Calculated properties

[r2SCAN+rVV10] HfCs2P2 in No. 72: volumetric mass density = 4.59 g cm⁻³, energy of cohesion = 3.94 eV atom⁻¹
[r²SCAN] LiBaRhF6 in P312: ε∞ = 2.39, frequency of the lowest Γ-point optical mode = 64 cm-1, highest Γ-point phonon frequency including LO–TO splitting = 593 cm-1, mean polar phonon frequency = 87 cm-1
[BEEF-vdW] PbInIBr2 in P-1: total magnetic moment per atom = 0.00 μB per atom
[HSE06] SnYSbO6 in No. 149: computed Eg = 5.06 eV
[rev-vdW-DF2] IBrCl in No. 14: total magnetic moment per atom = 0.00 μB per atom
[r²SCAN] Al2Y4Te in No. 122: total magnetic moment per atom = 0.00 μB per atom
[r²SCAN] CuLi2N in No. 164: total magnetic moment per atom = 0.00 μB per atom
[r²SCAN] Rh2Hf2LuSb3 in No. 156: formation energy from the elements = -1.01 eV atom⁻¹
[r²SCAN] NiYCaH5 in No. 44: formation energy from the elements = -0.59 eV atom⁻¹
[Boltzmann equation in PET-MAD, on a structure that the potential relaxed and DFT didn't] ZnCa2Br6 in No. 8, temperature: 300: relative coherence contribution to the lattice thermal conductivity at room temperature (BTE, machine-learned potential) = 16 %, four-phonon scattering fraction for heat-carrying phonons at room temperature (BTE, MLIP) = 15 %, phonon mean free path at which the normalized cumulative κL reaches 0.5 (BTE with an MLFF, T = 300 K) = 13.8 nm
[r²SCAN] Pd5ScH2 in No. 65: total magnetic moment per atom = 0.00 μB per atom
[r²SCAN] LaHgAlSe4 in Ama2: total magnetic moment per atom = 0.00 μB per atom
[r2SCAN+rVV10] ordered Hf0.75Zr2.25O in No. 155: V/N = 17.6 Å³/atom
[BEEF-vdW] BeCaGe in No. 129, compare: mixture: formation energy calculated with the BEEF-vdW functional = -0.350 eV atom⁻¹, BEEF-vdW ensemble standard deviation of the formation energy = 0.134 eV atom⁻¹, ensemble error estimate for the energy with respect to the mixture of competing phases = 67 meV/atom, proportion of ensemble members predicting it to be more stable than the competing-phase mixture = 11 %
[r2SCAN, for the best-conducting or the mean polarisation] Ga4Pt3Ge2 in No. 139: energy of the first plasmon for the polarisation of highest conductivity or averaged over polarisations = 15.93 eV
[r²SCAN] MgGaSi in P4/nmm: total magnetic moment per atom = 0.00 μB per atom
[r2SCAN+rVV10, for the best-conducting or the mean polarisation] Zr2CaCF4 in No. 164: energy of the first plasmon for the polarisation of highest conductivity or averaged over polarisations = 2.39 eV
[r2SCAN+U] Mn3Ni2Li10O15 in No. 12: volumetric mass density = 4.05 g cm⁻³, energy above the lowest-energy combination of other phases = 1 meV/atom
[HSE06] CdHgSbBr in No. 51: computed Eg = 1.66 eV
[r²SCAN] PdSeO3 in C2/m: ε∞ = 5.04
[r²SCAN] Nb2CS MAX phase in No. 194: formation energy from the elements = -0.89 eV atom⁻¹
[r²SCAN] TiSrLi2O4 in No. 121: formation energy from the elements = -2.92 eV atom⁻¹
[r2SCAN, for the best-conducting or the mean polarisation] hexagonal RuScSi: energy of the first plasmon for the polarisation of highest conductivity or averaged over polarisations = 19.53 eV
[r²SCAN] GaIn2Ni3 in No. 191: volumetric mass density = 8.18 g cm⁻³, energy of cohesion = 3.84 eV atom⁻¹, density of states at the Fermi level = 0.37 per eV per atom